First-principles data

AuHg2AlSe4 [I-42m]
functional: PET-OMat-S (machine-learned potential)
V/N: 27.8 Å3/atom

Co2NiSn [P4/mmm]
functional: GAM
calculated band gap: 0.00 eV

Ge5STe4 [R-3m]
functional: hybrid DFT (HSE06)
strong-absorption edge at α = 10 × 10⁴ cm⁻¹: 0.816 eV
reflectance R at λ = 589 nm: 77.79 %
index of refraction n for 589 nm light: 5.186
extinction coefficient κ (λ = 589 nm): 7.425
index of refraction n for 193 nm light: 1.022
extinction coefficient κ (λ = 193 nm): 1.190

HfTiZn4Al6 [I-42m]
functional: DFT-PBEsol
V/N: 16.5 Å3/atom

PbHgSe2 [Amm2]
functional: r²SCAN+rVV10
V/N: 26.3 Å3/atom

MnNi5Cu6 [Immm]
functional: DFT (r2SCAN)
density of states N(E) averaged over approximately E_F ± 0.4 eV: 0.853 states/eV per atom
spin polarization near E_F: -44.38 %
maximum spin magnetic moment on a single atom: 3.853 μ_B

Pb4Cd2TeSSe4 [C2], -0.8% biaxial strain in the (100) plane
functional: DFT (r2SCAN)
V/N: 27.6 Å3/atom

RuAg2Cu3 [P3m1], +2.4% biaxial strain in the (0001) plane
functional: vdW-DF-C09
density of states N(E) averaged over approximately E_F ± 0.2 eV: 0.654 states/eV per atom
spin polarization near E_F: 2.06 %

Pb2GeO4 [I4/mmm], on the lattice of Ca2GeO4
functional: hybrid DFT (HSE06)
strong-absorption edge at α = 10 × 10⁴ cm⁻¹: 3.514 eV
reflectance R at λ = 589 nm: 18.10 %
index of refraction n for 589 nm light: 2.481
extinction coefficient κ (λ = 589 nm): 0.000
index of refraction n for 193 nm light: 2.739
extinction coefficient κ (λ = 193 nm): 0.894

MnIrZn4 [C2/m]
functional: DFT (r2SCAN)
magnetic moment per atom: 0.00 μB/atom

V3Mn4Si [R-3m], +1% uniaxial strain along [1-100]
functional: PBEsol+DMFT
calculated band gap: 0.00 eV

Sn3HfS3Se5 [P3m1], +2% biaxial strain in the (0001) plane
functional: r²SCANh
calculated smallest direct gap: 1.933 eV
optical transition energy (median): 5.397 eV